compound; symmetry; system; theory; result
monoclinic Ga₂AlP₂As; Cm; -; DFT-PBEsol; formation energy -0.42 eV per atom
tetragonal RbFe₂As₂; I4/mmm; substitutional strontium on the rubidium site, 1 out of 5; DFT-PBEsol; "density of states within about 0.4 eV of the Fermi level 0.803 states/eV per atom; spin polarisation near the Fermi level -46.52 %; net spin moment of the cell 6.028 μB; largest spin moment on one atom 1.485 μB"